Simulation summary

Crystal; Space group; measured; Method; Result
tetragonal Au2TlBi4 intermetallic; P4_2/mnm, No. 136; -; r2SCAN+rVV10; "ρ 11.92 g/cm3; cohesive energy (E_coh) 2.81 eV atom⁻¹; density of states at the Fermi level 0.36 per eV per atom"
LaCu5Si3; Cmcm; -; r2SCAN; "ρ 6.58 g/cm3; decomposition energy (negative if stable) 50 meV atom⁻¹; cohesive energy (E_coh) 4.51 eV atom⁻¹; density of states at the Fermi level 0.37 per eV per atom"
rhombohedral Cl1 H1 Ti1; R-3m, No. 166; -; r2SCAN; "ρ 3.21 g/cm3; decomposition energy (negative if stable) 49 meV atom⁻¹; cohesive energy (E_coh) 3.90 eV atom⁻¹"
cubic iron silicide (Fe65Si63); Pm-3m, No. 221; -; r2SCAN; "ρ 6.91 g/cm3; cohesive energy (E_coh) 4.93 eV atom⁻¹; density of states at the Fermi level 0.111 per eV per atom"
tetragonal S3 Se1 Zn4; I-42m, No. 121; -; r2SCAN+rVV10; "ρ 4.52 g/cm3; decomposition energy (negative if stable) 5 meV atom⁻¹; cohesive energy (E_coh) 3.26 eV atom⁻¹"
trigonal As2 O6 Pb1; P-31m, No. 162; density 6.42 g/cm³ (288 K); r2SCAN; "ρ 6.55 g/cm3; decomposition energy (negative if stable) -74 meV atom⁻¹; cohesive energy (E_coh) 4.21 eV atom⁻¹"
rhombohedral O12 Te3 W1; R-3c, No. 167; -; HSE06; "ρ 6.63 g/cm3; decomposition energy (negative if stable) 16 meV atom⁻¹"
rhombohedral B2 Ca1 O6 Ti1; R-3, No. 148; -; r2SCAN; "ρ 3.27 g/cm3; decomposition energy (negative if stable) 7 meV atom⁻¹; cohesive energy (E_coh) 6.66 eV atom⁻¹"
Al7Ti8SbN16; P-1; -; r2SCAN; "ρ 5.17 g/cm3; decomposition energy (negative if stable) 369 meV atom⁻¹; cohesive energy (E_coh) 5.77 eV atom⁻¹; density of states at the Fermi level 0.38 per eV per atom"
BeGa2S4; I-4; -; r2SCAN; "ρ 3.42 g/cm3; decomposition energy (negative if stable) 6 meV atom⁻¹; cohesive energy (E_coh) 3.98 eV atom⁻¹"
Na6SrBr8; Fm-3m; -; r2SCAN+rVV10; "ρ 3.42 g/cm3; decomposition energy (negative if stable) 24 meV atom⁻¹; cohesive energy (E_coh) 3.27 eV atom⁻¹"
monoclinic CaAgZn intermetallic; C2/m, No. 12; -; OFR2; "ρ 5.57 g/cm3; density of states at the Fermi level 0.55 per eV per atom"
monoclinic gadolinium bismuth oxide (Gd3Bi2O8); Cm, No. 8; -; r2SCAN; "ρ 8.34 g/cm3; decomposition energy (negative if stable) 98 meV atom⁻¹; cohesive energy (E_coh) 5.62 eV atom⁻¹"
monoclinic Cr1 O7 P2; P2_1, No. 4; -; r2SCAN+rVV10; "ρ 3.10 g/cm3; decomposition energy (negative if stable) 9 meV atom⁻¹; cohesive energy (E_coh) 5.37 eV atom⁻¹"
monoclinic Fe1 Sb2 Se4; C2/m, No. 12; -; r2SCAN+rVV10; "ρ 5.76 g/cm3; decomposition energy (negative if stable) 39 meV atom⁻¹; cohesive energy (E_coh) 3.32 eV atom⁻¹"
monoclinic strontium palladium silicide (Sr2Pd2Si); C2/c, No. 15; -; r2SCAN+rVV10; "ρ 5.99 g/cm3; decomposition energy (negative if stable) 50 meV atom⁻¹; cohesive energy (E_coh) 4.21 eV atom⁻¹; density of states at the Fermi level 0.55 per eV per atom"